RPBE ΔSCF on r²SCAN+rVV10 geometries gives a Si atom (in Br3Si; bonded to 3 Br, and to Si of the surface) of reacted SiBr4 (split into Br3Si (on Ni and Si) and Br (on Si)) on bare NiSi(010), in the setting Pnma, whose b is the shortest axis (coverage 0.89 per nm²) (remark: not checked against measurements; the thin slab distorts; the surface is metastable, as it has a lower form; other products may be lower) a ΔBE(Si 2p3/2) vs. Si bonded to 4 Br in gas-phase SiBr4, after adding the work function Φ of the adsorbate-free surface of -3.18 eV.
harmonic transition-state theory on r²SCAN+rVV10//rev-vdW-DF2 predicts that the step from cyclo[C(C(C)(CH3))CHCHC(CH2)CHCH]* and O* (initial state) to cyclo[C(C(C)(CH3))CHCC(CH2)CHCH]* and OH* (final state) on the Ru(0001) facet (remark: the same calculation in rev-vdW-DF2 missed its lab check on barriers) has a log10 of the forward rate coefficient in s⁻¹ per surface site at 200 °C, for unit coverages of the reactants of -5.3, a log10 of the forward rate coefficient in s⁻¹ per surface site at 300 °C, for unit coverages of the reactants of -2.0, a log10 of the forward rate coefficient in s⁻¹ per surface site at 400 °C, for unit coverages of the reactants of 0.3 and a lg(k_rev/s⁻¹) at 300 °C, site-normalised, unit coverages of 6.3.